Calculated properties

Formula, Case, Theory, Isotropic ¹³C hyperfine coupling constant [MHz], ¹³C anisotropic hyperfine parameter b (A∥ = a + 2b) [MHz], Spin density integrated over the atom's Voronoi cell [electrons]
4H-silicon carbide, "Ta interstitial, 4H polytype, charge +2, spin 1/2, about Cs symmetry, nucleus: C with 4 Si at 1.77 to 1.90 Å, 4.09 Å from the atom with the most spin, mean of 2 alike", PBEsol on HSE06 geometries, 10.1, 1.36, 0.011